| crystal | space group | system | theory | remark | result | experiment |
|---|---|---|---|---|---|---|
| AlZn$_{7}$Sr$_{2}$ | P$\bar{4}$m2, No. 115 | neutral Al self-interstitial, periodic cell with 30 atoms | HSE06 hybrid DFT | - | density of states within about 0.4 eV of the Fermi level 0.363 states/eV per atom | - |
| CuNi$_{2}$Co$_{2}$ | P$\bar{3}$m1, No. 164 | - | PBEsol+DMFT | - | largest lasting moment of a d shell in the paramagnet 0.764 μB; largest instantaneous moment of a d shell 1.603 μB; mass enhancement of the quasiparticles 2.092 | - |
| Cd4GeSe6 | Cc | Li substituting for Cd (site 2 of 4), 1 in 16 | r²SCAN+D3(BJ) | - | calculated widest gap near the Fermi level 1.339 eV; calculated gap between filled and empty levels 0.000 eV | undoped Cd4GeSe6 (Cc): band gap = 1.77 eV (single crystal, direct, photocurrent quantum yield spectra) |
| Al$_{2}$Au$_{2}$Sr | I4/mmm, No. 139 | (100) face, film thickness 8.6 Å | GGA-PBEsol | - | density of states within about 0.2 eV of the Fermi level 0.590 states/eV per atom | - |
| GaIn$_{4}$Te$_{4}$Se | Imm2, No. 44 | - | GGA-PBEsol | without LO-TO splitting | highest zone-center phonon 134 cm-1 | - |
| elpasolite-type FeLiK$_{2}$F$_{6}$ | - | - | LDA+U | - | largest spin moment on one atom 4.274 μB | - |
| AlCoIrMn | F$\bar{4}$3m, No. 216 | - | SevenNet-0 (machine-learned potential) | - | bulk modulus 205 GPa | - |
| NiCl$_{2}$ | P6$_{3}$mc, No. 186 | nanosheet, 2-layer slab | r²SCAN+rVV10 | - | magnetic moment 0.67 μB/atom | - |
| Pt2SSe3 | Cm | sheet, 1 layer | DFT-LDA | doubtful | electron affinity 4.78 eV | - |
| Zn$_{7}$Pd$_{2}$Sc$_{3}$ | C2/m, No. 12 | neutral Sc on the Zn site (site 2 of 3), 36-atom simulation cell, with respect to the elemental phases | r2SCAN meta-GGA | - | formation energy 0.35 eV | - |
| Sc6TeSe | Amm2 | - | LAK | doubtful: it includes the strain energy of another functional's geometry | energy of mixing from Sc3Se and Sc3Te in the Cmcm structure 6.622 meV/atom | - |
| AuAlS2 | P2/c | - | PET-MAD-S 1.6 (machine-learned potential) | - | formation energy -0.83 eV/atom | - |
| InKP$_{2}$S$_{7}$ | C2, No. 5 | Si incorporated on the P sublattice, sublattice concentration 1/6 | r2SCAN meta-GGA | - | lattice constant a 8.862 Å; lattice constant b 9.970 Å; lattice constant c 6.617 Å; mean distance from the doped site to its 4 nearest neighbours 2.129 Å; change in volume per atom 0.473 % | - |
| Hf$_{2}$Mg$_{3}$ | R$\bar{3}$m, No. 166 | - | HSE06 hybrid DFT | - | density of states within about 0.2 eV of the Fermi level 0.372 states/eV per atom | - |
| Al$_{3}$GaBAs$_{5}$ | R3m, No. 160 | - | PET-OMAD-S+D3(BJ) (machine-learned potential) | - | shear modulus (Hill average) 39.52 GPa; Young's modulus (Hill average) 101.8 GPa; elastic constant C11 135.7 GPa; elastic constant C12 53.51 GPa; elastic constant C13 43.99 GPa; elastic constant C33 166.2 GPa | - |
| AlTi$_{2}$C MAX phase | - | Ca incorporated on the Ti sublattice, sublattice concentration 1/16 | vdW-DF-cx | - | density of states within about 0.4 eV of the Fermi level 0.494 states/eV per atom | - |